Calculated properties

harmonic transition-state theory on rev-vdW-DF2 predicts that decomposition of adsorbed Hf(NH)I to adsorbed HfI and adsorbed NH on Hf/N-terminated HfN(100) (remark: this method missed its lab check on barriers; the saddle is mainly another motion than the bond's breaking) has a log10 of the forward rate constant in s⁻¹ at 200 °C of -18.4, a log10 of the forward rate constant in s⁻¹ at 300 °C of -13.0, a log10 of the forward rate constant in s⁻¹ at 400 °C of -9.3 and a log10 of the reverse rate constant in s⁻¹ at 300 °C, per site at unit coverages of 7.5.
harmonic transition-state theory on r2SCAN+rVV10//rev-vdW-DF2 gives the reaction Ru(EtCp)(dmpd)* + O* → Ru(dmpd)* + cyclo[C(CH2CH3)CHCH(O)CHCH]* on Ru(10-11) (dmpd: 2,4-dimethylpentadienyl) (remark: the same calculation in rev-vdW-DF2 missed its lab check on barriers; only an estimate, as no saddle converged) a lg(k_f/s⁻¹) at 200 °C, site-normalised, unit coverages of -2.6, a lg(k_f/s⁻¹) at 300 °C, site-normalised, unit coverages of 0.2, a lg(k_f/s⁻¹) at 400 °C, site-normalised, unit coverages of 2.1 and a log10 of the reverse rate constant in s⁻¹ at 300 °C, per site at unit coverages of -19.9.
harmonic transition-state theory on optB88-vdW//rev-vdW-DF2 predicts that Mo(PF₃)₆* dissociation to Mo(PF₃)₅* + PF₃* on Mo₅Si₃(110)-Si (remark: the same calculation in rev-vdW-DF2 missed its lab check on barriers) has a log10 of the forward rate constant in s⁻¹ at 200 °C of 0.4, a log10 of the forward rate constant in s⁻¹ at 300 °C of 2.7, a log10 of the forward rate constant in s⁻¹ at 400 °C of 4.3, a log10 of the reverse rate constant in s⁻¹ at 300 °C, per site at unit coverages of -3.4 and a log10 of the reactive sticking probability at 300 °C of -9.4.
harmonic transition-state theory on RPBE//rev-vdW-DF2 gives the step *Ir(acac)3 → *Ir(CH₃C(O)CHC(CH₂)O)(acac)2 + *H on the (100) facet of iridium (acac: acetylacetonate) (remark: the reactant is unbound in this method, so this means little) a log10 of the forward rate constant in s⁻¹ at 200 °C of 6.5, a log10 of the forward rate constant in s⁻¹ at 300 °C of 7.7 and a log10 of the forward rate constant in s⁻¹ at 400 °C of 8.5.
harmonic transition-state theory on rev-vdW-DF2 gives the elementary step MoO₂(acac)2(ads) → MoO(acac)2(ads) + O(ads) on Al-precovered Mo(110) (14.3 Al per nm²) (1.75 nm² cell, acac: acetylacetonate) (remark: this method missed its lab check on clean surfaces' barriers; no saddle, as the path falls straight to the products; may be too fast, as any rise to the separated fragments isn't counted) a log10 of the forward rate constant in s⁻¹ at 200 °C of 11.7, a log10 of the forward rate constant in s⁻¹ at 300 °C of 12.0, a log10 of the forward rate constant in s⁻¹ at 400 °C of 12.1 and a log10 of the reactive sticking probability at 300 °C of 0.0.
harmonic transition-state theory on RPBE//rev-vdW-DF2 gives the reaction AlO* → Al* + O* on the Al/Ru-terminated RuAl(110) surface a log10 of the forward rate constant in s⁻¹ at 200 °C of 10.5, a log10 of the forward rate constant in s⁻¹ at 300 °C of 10.9, a log10 of the forward rate constant in s⁻¹ at 400 °C of 11.2 and a log10 of the reverse rate constant in s⁻¹ at 300 °C, per site at unit coverages of 10.6.
harmonic transition-state theory on r2SCAN+rVV10//rev-vdW-DF2 gives the reaction Rh(CH2CHCH2)2* + H* → Rh(CH2CHCH2)* + CH3CHCH2* on Rh(100) (remark: the same calculation in rev-vdW-DF2 missed its lab check on barriers; the saddle is only one stage's, and another may be higher; DFT didn't follow the whole path) a lg(k_f/s⁻¹) at 200 °C, site-normalised, unit coverages of 2.2, a lg(k_f/s⁻¹) at 300 °C, site-normalised, unit coverages of 4.1, a lg(k_f/s⁻¹) at 400 °C, site-normalised, unit coverages of 5.4 and a log10 of the reverse rate constant in s⁻¹ at 300 °C, per site at unit coverages of 9.1.
harmonic transition-state theory on optB88-vdW//rev-vdW-DF2 gives the reaction Al(acac)Cl* → Al(acac)* + Cl* on Al-terminated NiAl(100) (acac: acetylacetonate) (remark: the same calculation in rev-vdW-DF2 missed its lab check on barriers; an earlier saddle may be higher) a log10 of the forward rate constant in s⁻¹ at 200 °C of 5.6, a log10 of the forward rate constant in s⁻¹ at 300 °C of 6.9, a log10 of the forward rate constant in s⁻¹ at 400 °C of 7.8 and a log10 of the reverse rate constant in s⁻¹ at 300 °C, per site at unit coverages of 11.5.
harmonic transition-state theory on rev-vdW-DF2 predicts that the reaction Co(acac)2* → Co(acac)* + acac* on Si-terminated CoSi2(111) precovered with 8.1 H per nm² (1.49 nm² cell, acac: acetylacetonate) (remark: this method missed its lab check on clean surfaces' barriers; the layer has a lower arrangement that the search missed; DFT didn't follow the whole path; may be too fast, as any rise to the separated fragments isn't counted) has a log10 of the forward rate constant in s⁻¹ at 200 °C of 7.0, a log10 of the forward rate constant in s⁻¹ at 300 °C of 8.3, a log10 of the forward rate constant in s⁻¹ at 400 °C of 9.2 and a log₁₀ of the reaction probability per gas-surface collision at 300 °C, without blocking by the layer of 0.0.
harmonic transition-state theory on optB88-vdW//rev-vdW-DF2 gives the reaction C2H2* → 2 CH* on Al/Cu-terminated θ-CuAl2(101) (remark: the same calculation in rev-vdW-DF2 missed its lab check on barriers; the saddle has no imaginary mode on a rigid slab) a log10 of the forward rate constant in s⁻¹ at 200 °C of -3.5, a log10 of the forward rate constant in s⁻¹ at 300 °C of -0.6, a log10 of the forward rate constant in s⁻¹ at 400 °C of 1.5, a log10 of the reverse rate constant in s⁻¹ at 300 °C, per site at unit coverages of 5.4 and a log10 of the reactive sticking probability at 300 °C of -0.5.
harmonic transition-state theory on r2SCAN+rVV10//rev-vdW-DF2 gives the reaction NiCp(NO)* + H* → Ni(NO)* + CpH* on Al-terminated Ni2Al3(10-11) (remark: the same calculation in rev-vdW-DF2 missed its lab check on barriers; probably too high; only an estimate, as no saddle converged) a lg(k_f/s⁻¹) at 200 °C, site-normalised, unit coverages of -11.4, a lg(k_f/s⁻¹) at 300 °C, site-normalised, unit coverages of -7.0 and a lg(k_f/s⁻¹) at 400 °C, site-normalised, unit coverages of -3.8.
harmonic transition-state theory on rev-vdW-DF2 gives the reaction Cu(iPr-amd)* → Cu(CH3CH(CH3)NC(CH2)NCH(CH3)CH3)* + H* on Al/Cu-terminated η2-CuAl(001) (axes b < c < a) (iPr-amd: N,N'-diisopropylacetamidinate) (remark: this method missed its lab check on barriers) a log10 of the forward rate constant in s⁻¹ at 200 °C of 1.8, a log10 of the forward rate constant in s⁻¹ at 300 °C of 3.7, a log10 of the forward rate constant in s⁻¹ at 400 °C of 5.1, a log10 of the reverse rate constant in s⁻¹ at 300 °C, per site at unit coverages of 4.4 and a log10 of the reactive sticking probability at 300 °C of 0.0.
harmonic transition-state theory on rev-vdW-DF2 predicts that the dissociation of adsorbed CHCHNH into adsorbed CHCHN and H on Ni/Si-terminated NiSi(010) (b < a < c setting) (remark: this method missed its lab check on barriers) has a log10 of the forward rate constant in s⁻¹ at 200 °C of 2.3, a log10 of the forward rate constant in s⁻¹ at 300 °C of 4.1, a log10 of the forward rate constant in s⁻¹ at 400 °C of 5.4 and a log10 of the reverse rate constant in s⁻¹ at 300 °C, per site at unit coverages of 5.2.
harmonic transition-state theory on optB88-vdW//rev-vdW-DF2 predicts that the dissociation of adsorbed SiH₂I₂ into adsorbed SiHI₂ and H on the Si-terminated C54-TiSi₂(111) surface precovered with 3.7 N(CH₃)₂/nm² (slab area 1.36 × 10⁻¹⁴ cm² per cell) (remark: the same calculation in rev-vdW-DF2 missed its lab check on clean surfaces' barriers; it may split as it lands) has a log10 of the forward rate constant in s⁻¹ at 200 °C of 3.4, a log10 of the forward rate constant in s⁻¹ at 300 °C of 5.2 and a log10 of the forward rate constant in s⁻¹ at 400 °C of 6.4.
harmonic transition-state theory on r2SCAN+rVV10//rev-vdW-DF2 gives CH₃C(CH₂)(CH₃)N* → CH₃C(CH₂)CH₃* + N* on Si-terminated Mo₃Si(110) with 14.8 N nm⁻² preadsorbed (slab area 1.35 × 10⁻¹⁴ cm² per cell) (remark: the same calculation in rev-vdW-DF2 missed its lab check on clean surfaces' barriers; the surface itself rearranges; the layer rearranges into a lower form than its reference; the layer has a lower arrangement that the search missed; counts from the reactant's rearranged layer; the top may be too high, as its layer is in a higher form than the reactant's; may include a further rebuilding of the surface; no saddle, and the path may rise further) a log10 of the forward rate constant in s⁻¹ at 200 °C of -4.6, a log10 of the forward rate constant in s⁻¹ at 300 °C of -1.3, a log10 of the forward rate constant in s⁻¹ at 400 °C of 1.0 and a log10 of the reverse rate constant in s⁻¹ at 300 °C, per site at unit coverages of 11.2.
harmonic transition-state theory on RPBE//rev-vdW-DF2 gives the reaction SiH2Cl2* → SiHCl2* + H* on Si-terminated NiSi2(111) precovered with 1.7 PF3 per nm² (1.15 nm² cell) (remark: an adsorbed state may be short-lived; the reactant is unbound in this method, so this means little) a log10 of the forward rate constant in s⁻¹ at 200 °C of 6.6, a log10 of the forward rate constant in s⁻¹ at 300 °C of 7.6 and a log10 of the forward rate constant in s⁻¹ at 400 °C of 8.3.
harmonic transition-state theory on r2SCAN+rVV10//rev-vdW-DF2 gives the TaN(10-11) surface reaction Ta(CH₃O)(NH₃)* → Ta(CH₃O)(NH₂)* + H* (ε phase, N-terminated slab) (remark: the same calculation in rev-vdW-DF2 missed its lab check on barriers) a log10 of the forward rate constant in s⁻¹ at 200 °C of 8.3, a log10 of the forward rate constant in s⁻¹ at 300 °C of 9.0, a log10 of the forward rate constant in s⁻¹ at 400 °C of 9.6 and a log10 of the reverse rate constant in s⁻¹ at 300 °C, per site at unit coverages of -5.7.
harmonic transition-state theory on rev-vdW-DF2 gives the reaction Al(N(CH3)2)2(MeCp)* → Al(N(CH3)2)(MeCp)* + N(CH3)2* on Al-terminated D023-ZrAl3(110) (remark: this method missed its lab check on barriers) a log10 of the forward rate constant in s⁻¹ at 200 °C of 8.1, a log10 of the forward rate constant in s⁻¹ at 300 °C of 9.0, a log10 of the forward rate constant in s⁻¹ at 400 °C of 9.7, a log10 of the reverse rate constant in s⁻¹ at 300 °C, per site at unit coverages of 2.2 and a log10 of the reactive sticking probability at 300 °C of 0.0.
harmonic transition-state theory on optB88-vdW//rev-vdW-DF2 gives the reaction TiCl4* → TiCl3* + Cl* on Al-terminated γ-TiAl(110) precovered with 6.6 C2H5 per nm² (slab area 1.37 × 10⁻¹⁴ cm² per cell) (remark: the same calculation in rev-vdW-DF2 missed its lab check on clean surfaces' barriers; the surface itself rearranges; the program warned about an electronic state; an adsorbed state may be short-lived; the saddle has no imaginary mode on a rigid slab; the layer rearranges into a higher form than its reference, and a lower one may exist; may include a further rebuilding of the surface; may be too fast, as any rise to the separated fragments isn't counted) a log10 of the forward rate constant in s⁻¹ at 200 °C of -6.3, a log10 of the forward rate constant in s⁻¹ at 300 °C of -3.0 and a log10 of the forward rate constant in s⁻¹ at 400 °C of -0.7.
harmonic transition-state theory on optB88-vdW//rev-vdW-DF2 predicts that the reaction AlH(CH3)2* → Al(CH3)2* + H* on Al/Rh-terminated RhAl(110) precovered with 7.9 CH3 per nm² (1.01 nm² cell) (remark: the same calculation in rev-vdW-DF2 missed its lab check on clean surfaces' barriers; the surface itself rearranges; the layer rearranges into a higher form than its reference, and a lower one may exist) has a log10 of the forward rate constant in s⁻¹ at 200 °C of 7.6, a log10 of the forward rate constant in s⁻¹ at 300 °C of 8.1, a log10 of the forward rate constant in s⁻¹ at 400 °C of 8.5 and a log10 of the reverse rate constant in s⁻¹ at 300 °C, per site at unit coverages of 9.7.
harmonic transition-state theory on optB88-vdW//rev-vdW-DF2 predicts that the reaction Zr(MeCp)2(CH3)* → Zr(MeCp)2* + CH3* on Si-terminated ZrSi2(021) (axes c < a < b) (remark: the same calculation in rev-vdW-DF2 missed its lab check on barriers; the barrier may be too low, as DFT didn't follow the whole path) has a log10 of the forward rate constant in s⁻¹ at 200 °C of 8.4, a log10 of the forward rate constant in s⁻¹ at 300 °C of 9.3, a log10 of the forward rate constant in s⁻¹ at 400 °C of 9.9 and a log10 of the reverse rate constant in s⁻¹ at 300 °C, per site at unit coverages of -1.6.
harmonic transition-state theory on r2SCAN+rVV10//rev-vdW-DF2 gives the reaction Cu(P(CH3)3)(acac)* → Cu(CH3C(O)CHC(CH2)O)(P(CH3)3)* + H* on Cu(111) (acac: acetylacetonate) (remark: the same calculation in rev-vdW-DF2 missed its lab check on barriers) a log10 of the forward rate constant in s⁻¹ at 200 °C of 4.2, a log10 of the forward rate constant in s⁻¹ at 300 °C of 5.6, a log10 of the forward rate constant in s⁻¹ at 400 °C of 6.6, a log10 of the reverse rate constant in s⁻¹ at 300 °C, per site at unit coverages of 6.0 and a log10 of the reactive sticking probability at 300 °C of 0.0.
harmonic transition-state theory on rev-vdW-DF2 gives the reaction MoH2Cp2* → MoHCp2* + H* on Si-terminated tetragonal MoSi2(112) precovered with 3.0 (Cp) per nm² (slab area 1.65 × 10⁻¹⁴ cm² per cell) (remark: this method missed its lab check on clean surfaces' barriers; the search may have missed a lower arrangement of the layer; may be too fast, as any rise to the separated fragments isn't counted) a log10 of the forward rate constant in s⁻¹ at 200 °C of 6.0, a log10 of the forward rate constant in s⁻¹ at 300 °C of 7.2 and a log10 of the forward rate constant in s⁻¹ at 400 °C of 8.1.